La$_{3}$Th$_{4}$N$_{7}$ in R3, No. 146 by DFT (r2SCAN) -> photon-energy span of the optically clear window above the lowest-lying plasmon mode 0.33 eV, hyperbolic window width ΔE 0.00 eV, metric chroma (C*) 30, lightness in CIE L*a*b* colour space 35, color coordinate a* 22, CIELAB b* -20
Mg2HfZr3N6 in P-1 by DFT (r2SCAN) -> photon-energy span of the optically clear window above the lowest-lying plasmon mode 0.58 eV, hyperbolic window width ΔE 0.16 eV, metric chroma (C*) 42, lightness in CIE L*a*b* colour space 49, color coordinate a* 41, CIELAB b* 6
ScO in Fm$\bar{3}$m, No. 225 by DFT (r2SCAN) -> photon-energy span of the optically clear window above the lowest-lying plasmon mode 2.75 eV, hyperbolic window width ΔE 0.00 eV, metric chroma (C*) 4, lightness in CIE L*a*b* colour space 96, color coordinate a* 0.00, CIELAB b* 4
LaTa$_{2}$O$_{6}$ in P4/mmm, No. 123 by DFT (r2SCAN) -> photon-energy span of the optically clear window above the lowest-lying plasmon mode 0.00 eV, hyperbolic window width ΔE 0.14 eV, metric chroma (C*) 5, lightness in CIE L*a*b* colour space 29, color coordinate a* 5, CIELAB b* -2
Sc$_{3}$Zr$_{3}$TaN$_{8}$ in R$\bar{3}$m, No. 166 by DFT (r2SCAN) -> photon-energy span of the optically clear window above the lowest-lying plasmon mode 1.00 eV, hyperbolic window width ΔE 0.00 eV, metric chroma (C*) 26, lightness in CIE L*a*b* colour space 43, color coordinate a* -1, CIELAB b* -25
tetragonal WSi$_{2}$ in I4/mmm, No. 139 by DFT (r2SCAN) -> photon-energy span of the optically clear window above the lowest-lying plasmon mode 0.47 eV, hyperbolic window width ΔE 0.00 eV, metric chroma (C*) 6, lightness in CIE L*a*b* colour space 74, color coordinate a* 0.00, CIELAB b* -6
Li$_{3}$Y$_{13}$O$_{10}$N$_{6}$ in R3m, No. 160 by DFT (r2SCAN) -> photon-energy span of the optically clear window above the lowest-lying plasmon mode 1.51 eV, hyperbolic window width ΔE 0.68 eV, metric chroma (C*) 52, lightness in CIE L*a*b* colour space 43, color coordinate a* 48, CIELAB b* 21
orthorhombic CaVO3 in Pnma by DFT (r2SCAN) -> photon-energy span of the optically clear window above the lowest-lying plasmon mode 1.55 eV, hyperbolic window width ΔE 0.00 eV, metric chroma (C*) 15, lightness in CIE L*a*b* colour space 45, color coordinate a* -1, CIELAB b* -15
Li2ZnGa in P-43m by DFT (r2SCAN) -> photon-energy span of the optically clear window above the lowest-lying plasmon mode 0.00 eV, hyperbolic window width ΔE 0.00 eV, metric chroma (C*) 22, lightness in CIE L*a*b* colour space 62, color coordinate a* 2, CIELAB b* -22
Ge3Te2Se6 in Cccm by r²SCAN+rVV10 -> photon-energy span of the optically clear window above the lowest-lying plasmon mode 0.00 eV, hyperbolic window width ΔE 1.25 eV, metric chroma (C*) 6, lightness in CIE L*a*b* colour space 52, color coordinate a* -3, CIELAB b* -5
Al$_{3}$Se$_{4}$ in R$\bar{3}$m, No. 166 by r²SCAN+rVV10 -> photon-energy span of the optically clear window above the lowest-lying plasmon mode 1.31 eV, hyperbolic window width ΔE 0.89 eV, metric chroma (C*) 17, lightness in CIE L*a*b* colour space 46, color coordinate a* 0.00, CIELAB b* -17
K$_{6}$Na$_{6}$WO$_{6}$ in R$\bar{3}$, No. 148 by DFT (r2SCAN) -> photon-energy span of the optically clear window above the lowest-lying plasmon mode 0.00 eV, hyperbolic window width ΔE 0.00 eV, metric chroma (C*) 34, lightness in CIE L*a*b* colour space 60, color coordinate a* 11, CIELAB b* 32
Li$_{3}$N$_{2}$ in Immm, No. 71 by DFT (r2SCAN) -> photon-energy span of the optically clear window above the lowest-lying plasmon mode 0.24 eV, hyperbolic window width ΔE 1.13 eV, metric chroma (C*) 2, lightness in CIE L*a*b* colour space 64, color coordinate a* 1, CIELAB b* 1
half-Heusler MnPtSn in F-43m by DFT (r2SCAN) -> photon-energy span of the optically clear window above the lowest-lying plasmon mode 0.00 eV, hyperbolic window width ΔE 0.00 eV, metric chroma (C*) 13, lightness in CIE L*a*b* colour space 63, color coordinate a* -6, CIELAB b* -11
CaLaInO$_{2}$ in I4mm, No. 107 by DFT (r2SCAN) -> photon-energy span of the optically clear window above the lowest-lying plasmon mode 0.17 eV, hyperbolic window width ΔE 1.10 eV, metric chroma (C*) 47, lightness in CIE L*a*b* colour space 62, color coordinate a* 42, CIELAB b* 19
ZrAl3C3 in P63/mmc by DFT (r2SCAN) -> photon-energy span of the optically clear window above the lowest-lying plasmon mode 0.31 eV, hyperbolic window width ΔE 1.25 eV, metric chroma (C*) 9, lightness in CIE L*a*b* colour space 58, color coordinate a* -6, CIELAB b* -6
Cu$_{2}$H in P$\bar{3}$m1, No. 164 by DFT (r2SCAN) -> photon-energy span of the optically clear window above the lowest-lying plasmon mode 0.00 eV, hyperbolic window width ΔE 0.39 eV, metric chroma (C*) 15, lightness in CIE L*a*b* colour space 82, color coordinate a* -3, CIELAB b* 14
Ag6Al7O12 in P-31m by DFT (r2SCAN) -> photon-energy span of the optically clear window above the lowest-lying plasmon mode 0.50 eV, hyperbolic window width ΔE 1.14 eV, metric chroma (C*) 7, lightness in CIE L*a*b* colour space 44, color coordinate a* -4, CIELAB b* -6
Sr$_{6}$CaBi$_{2}$F$_{10}$ in I4/mmm, No. 139 by DFT (r2SCAN) -> photon-energy span of the optically clear window above the lowest-lying plasmon mode 1.73 eV, hyperbolic window width ΔE 1.97 eV, metric chroma (C*) 72, lightness in CIE L*a*b* colour space 69, color coordinate a* 17, CIELAB b* 70
cubic MoTiSr2O6 in Fm-3m, no. 225 by DFT (r2SCAN) -> photon-energy span of the optically clear window above the lowest-lying plasmon mode 0.00 eV, metric chroma (C*) 21, lightness in CIE L*a*b* colour space 30, color coordinate a* 21, CIELAB b* -5, lowest principal plasma energy 0.89 eV
Mg$_{3}$Hf$_{5}$N$_{8}$ in R$\bar{3}$m, No. 166 by DFT (r2SCAN) -> photon-energy span of the optically clear window above the lowest-lying plasmon mode 1.27 eV, hyperbolic window width ΔE 0.00 eV, metric chroma (C*) 31, lightness in CIE L*a*b* colour space 30, color coordinate a* 19, CIELAB b* -25
CaHf$_{2}$N$_{3}$ in P$\bar{3}$m1, No. 164 by DFT (r2SCAN) -> photon-energy span of the optically clear window above the lowest-lying plasmon mode 0.88 eV, hyperbolic window width ΔE 0.21 eV, metric chroma (C*) 32, lightness in CIE L*a*b* colour space 45, color coordinate a* 32, CIELAB b* 3
Ge$_{4}$O$_{7}$F in Imm2, No. 44 by DFT (r2SCAN) -> photon-energy span of the optically clear window above the lowest-lying plasmon mode 3.93 eV, hyperbolic window width ΔE 0.00 eV, metric chroma (C*) 14, lightness in CIE L*a*b* colour space 19, color coordinate a* 8, CIELAB b* -12
TmCuAsO in P4/nmm, No. 129 by DFT (r2SCAN) -> photon-energy span of the optically clear window above the lowest-lying plasmon mode 0.34 eV, hyperbolic window width ΔE 0.56 eV, metric chroma (C*) 11, lightness in CIE L*a*b* colour space 46, color coordinate a* 3, CIELAB b* -11
Rb$_{10}$Ag$_{3}$O$_{4}$ in R$\bar{3}$m, No. 166 by r²SCAN+rVV10 -> photon-energy span of the optically clear window above the lowest-lying plasmon mode 0.62 eV, hyperbolic window width ΔE 0.39 eV, metric chroma (C*) 39, lightness in CIE L*a*b* colour space 37, color coordinate a* 39, CIELAB b* 3
SrLa$_{2}$B$_{15}$H$_{2}$ in I4/mmm, No. 139 by DFT (r2SCAN) -> photon-energy span of the optically clear window above the lowest-lying plasmon mode 0.44 eV, hyperbolic window width ΔE 0.28 eV, metric chroma (C*) 14, lightness in CIE L*a*b* colour space 53, color coordinate a* -10, CIELAB b* -9
Ba$_{2}$Nb$_{2}$O$_{5}$ in P4/mmm, No. 123 by DFT (r2SCAN) -> photon-energy span of the optically clear window above the lowest-lying plasmon mode 0.79 eV, hyperbolic window width ΔE 0.00 eV, metric chroma (C*) 45, lightness in CIE L*a*b* colour space 74, color coordinate a* -1, CIELAB b* 45
Sc3Se4 in Cmmm by DFT (r2SCAN) -> photon-energy span of the optically clear window above the lowest-lying plasmon mode 0.02 eV, hyperbolic window width ΔE 0.03 eV, metric chroma (C*) 9, lightness in CIE L*a*b* colour space 59, color coordinate a* -5, CIELAB b* -8
Sn2S3 in R-3m by r²SCAN+rVV10 -> photon-energy span of the optically clear window above the lowest-lying plasmon mode 0.00 eV, hyperbolic window width ΔE 0.29 eV, metric chroma (C*) 8, lightness in CIE L*a*b* colour space 61, color coordinate a* -1, CIELAB b* -7
Ti2O2N in C2/c by DFT (r2SCAN) -> photon-energy span of the optically clear window above the lowest-lying plasmon mode 0.00 eV, hyperbolic window width ΔE 0.15 eV, metric chroma (C*) 3, lightness in CIE L*a*b* colour space 54, color coordinate a* -3, CIELAB b* 2
ScS in P63/mmc by r²SCAN+rVV10 -> photon-energy span of the optically clear window above the lowest-lying plasmon mode 0.00 eV, hyperbolic window width ΔE 0.00 eV, metric chroma (C*) 30, lightness in CIE L*a*b* colour space 73, color coordinate a* 3, CIELAB b* 30
K$_{12}$WO$_{6}$ in P2$_{1}$/c, No. 14 by DFT (r2SCAN) -> photon-energy span of the optically clear window above the lowest-lying plasmon mode 2.11 eV, hyperbolic window width ΔE 0.16 eV, metric chroma (C*) 102, lightness in CIE L*a*b* colour space 73, color coordinate a* 23, CIELAB b* 99